First-principles data

Compound & Case & Method & Remark & Result \\
\hline
amorphous Ga$_{2}$O$_{3}$ & O atom (bonded to 3 Ga at 1.84 to 2.01 Å), quenched structure 4, no defects & r2SCAN with semicore states & such values missed their lab check; a learned potential made the glass & nuclear quadrupole coupling constant C_Q of ¹⁷O 5.81 MHz \\
the gas-phase dissociation C2H3F → CHF + CH2 & parent molecule: fluoroethylene & PBE0-D3(BJ)//ωB97X-D3(BJ) & not checked against measurements & bond dissociation energy (BDE) at 0 K 7.04 eV \\